Within rev-vdW-DF2, the (100) surface of Cd2SnGeAs4 (I-4) (15.1 Å film) (remark: doubtful: it includes the strain energy of another functional's geometry) is found to have a surface formation energy of 0.66 J/m². The (100) surface of SrPdSi3 (No. 107) (8.5 Å film) was studied in PBEsol, where its calculated energy gap equals 0.00 eV. The (100) surface of ordered InP0.5As0.5 (No. 29) (10.9 Å film) was studied in HSE06, where its ionization potential equals 5.31 eV. A neutral Ru-site vacancy (V(Ru)) (13-fold site) in NbRu3Ge2 (No. 123) (24-atom cell, from the pure elements) was studied in r²SCAN, where its energy of formation equals 1.69 eV.